C7H3BrN4 in P21, monoclinic (pressure: 1.5 GPa) was studied in r2SCAN+D3(BJ), where its lattice parameter a equals 3.969 Å, its cell length b equals 6.535 Å, its c-axis lattice parameter equals 13.15 Å, its calculated density equals 2.188 g cm⁻³, its average nearest-neighbor distance equals 1.246 Å and its mean radius of the first coordination shell around the bromine site equals 1.856 Å.
Within rev-vdW-DF2, CaV2O2F8 in C2/m, monoclinic (pressure: 1 GPa) is found to have a calculated density of 3.093 g cm⁻³, an average nearest-neighbor distance of 1.794 Å and an average nearest-neighbor distance at the 6-coordinate Ca site of 2.340 Å.
Within HSE, RbLiGeF6 in P312, trigonal (under biaxial strain of +3% in the (11-20) plane) is found to have a computed direct band gap of 8.539 eV, a median optical excitation energy of 18.39 eV, an energy difference ΔE with respect to the unstrained lattice of 3.160 meV/atom and a mean in-plane stress σ_∥ (positive = tensile) of 1.364 GPa.
Within rSCAN, PdAsSe in P213, cubic is found to have a computed VBM–CBM gap of 0.00 eV.
Within r²SCAN, scheelite-type barium tungstate in I41/a, tetragonal (-2.4% [001] uniaxial strain) is found to have an energy difference ΔE with respect to the unstrained lattice of 2.083 meV/atom and a uniaxial stress (+ tensile, − compressive) of -1.468 GPa.
carbon tetraiodide in I-42m, tetragonal was studied in r2SCAN+D3(BJ), where its median optical excitation energy equals 5.816 eV.
Within rev-vdW-DF2, silicon monotelluride in Cmc21, orthorhombic (+1.5% axial strain along [001] at fixed cross-section) (remark: doubtful) is found to have a hole eff. mass (directional harmonic avg.) of 0.350 mₑ.
GaAl5P4Sb2 in Cm, monoclinic was studied in GGA-PBEsol, where its hole eff. mass (directional harmonic avg.) equals 0.282 mₑ.
Within GGA-PBEsol, Ba2PtNi3 in R-3m, rhombohedral (+1% [0001] uniaxial strain) is found to have a density of electronic states g(E) within roughly 0.2 eV on either side of the Fermi level of 0.510 states/eV per atom, an energy difference ΔE with respect to the unstrained lattice of 0.540 meV/atom and a uniaxial stress (+ tensile, − compressive) of 0.873 GPa.
Within r²SCAN, Ca4SbS2Cl in I4/mmm is found to have a computed VBM–CBM gap of 1.53 eV.
Within r2SCAN-L, Nb3Al2 in P4/mbm, tetragonal is found to have a computed VBM–CBM gap of 0.00 eV.
Sr2PbB3P3O15 in C2, monoclinic (+2% [100] uniaxial strain) was studied in HSE, where its computed VBM–CBM gap equals 6.66 eV.
Within GGA-PBEsol, SrPtAu4 in P-6m2 is found to have an E_form of -0.45 eV per atom.
Within DFT-LDA, ordered Hf0.5Zr0.5Mn2 in F-43m, cubic (parallel spins) is found to have a magnetic moment per atom of 0.36 μB per atom.
C4H12Br4FeP in F-43m, cubic (under biaxial strain of +1% in the (001) plane) was studied in r2SCAN+rVV10, where its magnetic moment per atom equals 0.23 μB per atom.
Within LAK, Ta2Nb2CN3 in Cm (-3% uniaxial strain along [100], other dimensions held) is found to have a density of electronic states g(E) within roughly 0.2 eV on either side of the Fermi level of 0.296 states/eV per atom.